Within HSE06, BaCuIn3 (space group I-4m2) is found to have a DOS within ~0.2 eV of E$_F$ of 0.367 states/eV per atom.
Within MACE-MPA-0 (machine-learned potential), InGa$_3$P$_2$Sb$_2$ (space group C2, no. 5) is found to have a ΔH$_f$ of -0.24 eV per atom.
Na$_2$LiPb (space group F$\bar{4}$3m, no. 216) was studied in PET-OMAD-S (machine-learned potential) (remark: without LO-TO splitting), where its highest phonon wavenumber at q = 0 (without LO–TO splitting) equals 216 cm^-1.
Ga2AlB3N2P4 (space group Cm) was studied in PBEsol, where its average volume per atom equals 13.1 Å³/atom.
Sc6Sn2SiTe3 (space group C2/m) (at 2 GPa) was studied in PET-OMAD-S (machine-learned potential), where its average volume per atom equals 23.1 Å³/atom.
CsCl-type NiMn (uniaxial strain ε = -0.8% along [110]) was studied in PET-OMat-S (machine-learned potential), where its lowest Γ-point phonon frequency excluding acoustic modes (imaginary reported as negative) equals 240.4 cm^-1.
Within revTPSS, CsKTa2O6 (space group Fm-3m) (remark: doubtful: it includes the strain energy of another functional's geometry) is found to have a ΔH$_f$ of -2.49 eV per atom.
K$_3$TaS$_4$ (space group I$\bar{4}$3m, no. 217) was studied in PBEsol (remark: without LO-TO splitting), where its highest phonon wavenumber at q = 0 (without LO–TO splitting) equals 418 cm^-1.
Within PBE0, CsLaTe$_2$O$_8$ (space group P$\bar{3}$m1, no. 164) is found to have a calculated VBM–CBM gap of 5.57 eV.
Within BEEF-vdW, Rb2AuAgSe2 (space group C2/m) is found to have a ΔH$_f$ of -0.75 eV per atom.
Within WC, Sr2PdO4 (space group Cmmm) (remark: without LO-TO splitting) is found to have a highest phonon wavenumber at q = 0 (without LO–TO splitting) of 495 cm^-1.
La$_2$PdZnAs$_2$O$_2$ (space group P$\bar{4}$m2, no. 115) was studied in MACE-MPA-0 (machine-learned potential) (remark: without LO-TO splitting), where its highest phonon wavenumber at q = 0 (without LO–TO splitting) equals 398 cm^-1.